First-principles data

an N vacancy near the interface of Si3N4 on Si(001) (0.2 Å into the amorphous Si3N4 from interface 2, at a site bonded to 3 Si) was studied in DFT (r2SCAN) (remark: one site in one model; the same calculation in HSE06 missed its lab check), where its 0/-1 trap level above the silicon valence band edge equals 0.50 eV. Within LC-ωPBE-D3(BJ)/SMD//B3LYP-D4, the aqueous cleavage of the Si-N bond of Si(OH)2-NH in the ring Si(OH)2NH(SiH2NH)3 (a cluster model of silicon nitride) by HF with H3O⁺ (explicit solvation by 3 extra waters, 1 molar etchant in preassociated form, associative channel) (remark: this method missed its lab check) is found to have a relative Gibbs energy of the pre-reactive complex (25 °C, separated reactants as zero) of 8.9 kJ/mol, an activation free energy ΔG‡ from the isolated reactants to TS1 at 25 °C (H transfer with formation of the Si-F bond) of 27.7 kJ/mol, a G_rel of the intermediate (adduct, 25 °C, separated reactants as reference) of -11.2 kJ/mol, a ΔG(isolated reactants → transition state 2) for cleavage of the Si–N bond at 25 °C of -0.8 kJ/mol and a free energy of the product complex with respect to the isolated reactants at 25 °C of -67.0 kJ/mol. Within rev-vdW-DF2, the reaction SiOH* → OH* + Si* on Ru(0001) (remark: not checked against measurements) is found to have a reaction energy relative to isolated adsorbed species, without coadsorbate interactions of 0.78 eV. The band of the Si-H stretch of SiH2 bonded to Ge and Si (2 modes per cell) at the reacting site after the step Si2H6(g) → Si2H5* + H* (at two bonded surface atoms (bare Ge and bare Ge)) on Ge(110) surface with all other sites capped by H (in-plane cell area of 1.4 nm²) was studied in r²SCAN+rVV10 (remark: the product may have lower forms), where its intensity-weighted mean harmonic frequency equals 2165 1/cm, its band position with Morse anharmonic correction equals 2086 1/cm and its harmonic frequency with H replaced by D equals 1553 1/cm.